Within r²SCAN, the (123) surface of LaNi5Ge2 (Immm) (no spin) is found to have a surface energy of 1.55 J/m².
The (110) surface of V3O7 (I4/mmm) was studied in r²SCAN, where its surface energy equals 0.37 J/m².
Within r²SCAN+rVV10, the (001) facet of InAsTe (Pnma) is found to have a surface energy of 0.18 J/m².
Within r²SCAN+rVV10, the (11-1) facet of PSe₂ (P2₁) is found to have a surface energy of 0.21 J/m².
The (10-1) surface of Ta2Se3 (P21/m) was studied in r²SCAN+rVV10, where its surface energy equals 0.33 J/m².
Within r²SCAN+rVV10, the (111) facet of orthorhombic K₃SbS₄ is found to have a surface energy of 0.34 J/m².
Within r²SCAN, the (130) facet of Sr₂La₂O₅ (Cmcm) is found to have a surface energy of 0.71 J/m².
Within r²SCAN, the (010) facet of CuRuO₄ (Pnc2) is found to have a surface energy of 0.85 J/m².
The (01-11) facet of NiAuGe₂ (P-3m1) (no spin) was studied in r²SCAN, where its surface energy equals 1.11 J/m².
Within r²SCAN, the (103) facet of SrCdBi₂ (I4/mmm) is found to have a surface energy of 0.45 J/m².
Within r²SCAN, the (021) facet of HfSnO₄ (P2/c) is found to have a surface energy of 1.55 J/m².
The (100) facet of Cu₂ZnSiTe₂S₂ (C2) was studied in r²SCAN+rVV10 (remark: may be polar), where its surface energy equals 1.01 J/m².
The (021) facet of SrRh₂Al₁₀ (Cmcm) was studied in r²SCAN, where its surface energy equals 1.22 J/m².
The (011) facet of TaPt₃ (Pmmn) was studied in r²SCAN, where its surface energy equals 2.40 J/m².
The (02-21) facet of Zr₃NbCo₈ (R3m) was studied in r²SCAN, where its surface energy equals 2.45 J/m².
The (211) facet of Nb₃Al₂N (P4₁32) was studied in r²SCAN, where its surface energy equals 2.30 J/m².
Within r²SCAN, the (104) facet of Zr₅Au₃ (P4/mmm) is found to have a surface energy of 1.54 J/m².
Within r²SCAN, the (111) facet of Ba₂YIrO₆ (Fm-3m) is found to have a surface energy of 1.52 J/m².
Within r²SCAN, the (001) surface of In8Sn (I4/mmm) is found to have a surface energy of 0.34 J/m².
Within r²SCAN, the (33-1) surface of Al2TeS2 (Cc) is found to have a surface energy of 0.35 J/m².
The (021) facet of CaMgF₄ (Cmc2₁) was studied in r²SCAN+rVV10, where its surface energy equals 0.79 J/m².
Within r²SCAN, the (001) surface of Mg2HgCdSe4 (I-42m) is found to have a surface energy of 0.56 J/m².
The (111) surface of Ti3TlN (Pm-3m) was studied in r²SCAN, where its surface energy equals 1.76 J/m².
Within r²SCAN, the (01-15) facet of Sc₃ZrO (R3m) is found to have a surface energy of 1.51 J/m².
The (21-30) facet of Sc₆OsBi₂ (P-62m) was studied in r²SCAN, where its surface energy equals 1.00 J/m².
Within r²SCAN, the (11-20) facet of Ni₂Ge (P6₃/mmc) (no spin) is found to have a surface energy of 1.44 J/m².
Within r²SCAN, the (011) facet of Y₇Ru₂Te₂ (Imm2) is found to have a surface energy of 0.72 J/m².
The (31-2) facet of Hf₂Ti₃C₄ (C2/m) was studied in r²SCAN, where its surface energy equals 1.88 J/m².
The (210) facet of AgF (Pm-3m) was studied in r²SCAN, where its surface energy equals 0.49 J/m².
The (121) surface of CaAuSn (Imm2) was studied in r²SCAN, where its surface energy equals 0.71 J/m².
Within r²SCAN, the (112) surface of Au4Pb3 (Cmcm) (remark: perhaps lowered by a distortion) is found to have a surface energy of 0.52 J/m².
The (10-10) surface of Sc3IrAl3Si2 (P-62m) was studied in r²SCAN, where its surface energy equals 1.54 J/m².